Task: estimate the DFT-LDA result for MgZn₃SeTe₃ (R3m).
Answer: directional harmonic mean hole mass ⟨1/mh*⟩⁻¹ 0.226 mₑ